α-cristobalite SiO2(101) with 4.9 single silanols per nm², reaction Ga-O-H* + LaCp3 → Ga-O-La(C5H5)2* + CpH (next cycle's ligand exchange; following O-H* + GaMe3 → O-GaMe2* + CH4 and then O-GaMe2* + H2O → O-GaMe(OH)* + CH4 and then O-GaMe(OH)* + H2O → O-Ga(OH)2* + CH4; the grafted Ga is bonded to one O and one OH of the surface), 1.63 nm² cell by RPBE//r²SCAN+rVV10 (remark: not checked against measurements; the reference surface relaxed to a lower form; the starting fragment isn't quite the equation's) -> adsorption energy before reaction (negative if bound) -0.09 eV, reaction energy (from the separated reactants to the separated products) -0.42 eV, reaction energy (from the separated reactants to the adsorbed products, before desorption) -0.15 eV, desorption energy of the gaseous product -0.27 eV